Calculations on the antiphase boundary on (110) in AlN (F-43m) (after sliding sideways from the ideal structure) with r2SCAN meta-GGA yield a normal displacement across the fault (positive for expansion) of 0.145 angstrom.

Calculations on the (111) ISF in cubic gallium(III) arsenide (F4̄3m) (n = 10×10²⁰ cm⁻³) with r2SCAN meta-GGA yield a normal displacement across the fault (positive for expansion) of 0.012 angstrom.

Calculations on the intrinsic stacking fault on (111) in SiC (F-43m) (with 10×10²⁰ free holes per cm³) with r2SCAN meta-GGA yield a normal displacement across the fault (positive for expansion) of 0.018 angstrom.

With r2SCAN meta-GGA, we obtain for the (111) ISF in cubic gallium antimonide (F4̄3m) (stretched by 3% perpendicular to the plane, with the work term for that constant stress included) a normal displacement across the fault (positive for expansion) of 0.018 angstrom and a −eΔφ across the fault, going toward the cation face (φ = electrostatic potential) of -0.019 eV.

Calculations on the T2-type planar fault (I3) lying on (0001) in hexagonal germanium (P6₃/mmc) with r2SCAN meta-GGA yield a normal displacement across the fault (positive for expansion) of -0.052 angstrom.

With r2SCAN meta-GGA, we obtain for an intrinsic-type stacking fault lying on (111) in substitutionally disordered ZB-Zn₀.₈₃₃Be₀.₁₆₇Se (no solute enrichment or depletion) an increase in separation across the fault, along the fault normal of 0.025 angstrom.

With r2SCAN meta-GGA, we obtain for the midpoint of the slip by 1/6[11-2] on (111) in a random fcc Al0.917Si0.083 alloy (without segregation) (remark: rough) an increase in separation across the fault, along the fault normal of 0.11 angstrom.

Calculations on the IDB* inversion domain boundary on (101̄0) in hexagonal indium(III) nitride (P6₃mc) (ε_zz = −3% (z ∥ plane normal), enthalpy at the corresponding fixed σ_zz) with r2SCAN meta-GGA yield a normal displacement across the fault (positive for expansion) of 0.053 angstrom.